Within DFT-PBE, otavite (cadmium(II) carbonate) is found to have a m_e* of 0.56 m₀.